{"formula": "spinel ZnFe2O4", "sg": "Fd-3m", "xc": "r2SCAN+U", "main component Vzz of the EFG tensor at O [×10²¹ V/m²]": 2.87, "EFG asymmetry (O)": 0.01, "magnitude of e²qQ/h at the O site [MHz]": 1.77, "highest ν_NQR(O) [MHz]": 0.532}
{"formula": "Na3Pu2HfSe6", "sg": "C2/m", "xc": "r2SCAN+rVV10", "cell volume per atom [Å^3/atom]": 25}
{"formula": "YZrZn17", "sg": "R3m, no. 160", "xc": "r2SCAN", "plasma frequency [eV]": 3.94, "square root of the mean-square Fermi velocity [×10⁵ m/s]": 6.86, "ρ0 × λ [×10⁻¹⁶ Ω m²]": 22.7, "ħω_p,min [eV]": 3.87, "largest intraband plasma frequency [eV]": 4.07, "electrical resistivity times electron mean free path (ρ·λ) for transport along the best axis [×10⁻¹⁶ Ω m²]": 22.4}
{"formula": "HfTi2Fe9", "sg": "R-3m", "xc": "r2SCAN", "magnetic moment [μB per atom]": 1.5}
{"formula": "Mo2O2(PO4)(P2O7)", "sg": "P-1, no. 2", "xc": "r2SCAN+U", "cell volume per atom [Å^3/atom]": 14}
{"formula": "La3AgGa", "sg": "Cmcm, no. 63", "xc": "r2SCAN", "saturation magnetization [T]": 0.12, "spin polarisation at the Fermi level [%]": 15}
{"formula": "CuMn2(PO4)2", "sg": "P-1, no. 2", "xc": "r2SCAN+U", "average volume of copper atoms by Bader partitioning [Å3]": 11.6, "average volume of manganese atoms by Bader partitioning [Å3]": 11.1, "average volume of phosphorus atoms by Bader partitioning [Å3]": 2.7, "average volume of oxygen atoms by Bader partitioning [Å3]": 14.3}
{"formula": "BaAu2SnBi", "sg": "P21/m", "xc": "r2SCAN+rVV10", "imaginary part of the dielectric constant due to interband transitions at 0.5 eV": 92, "imaginary part of the dielectric constant due to interband transitions at 0.75 eV": 43, "imaginary part of the dielectric constant due to interband transitions at 1 eV": 31, "imaginary part of the dielectric constant due to interband transitions at 1.25 eV": 19, "imaginary part of the dielectric constant due to interband transitions at 1.5 eV": 15, "imaginary part of the dielectric constant due to interband transitions at 2 eV": 14}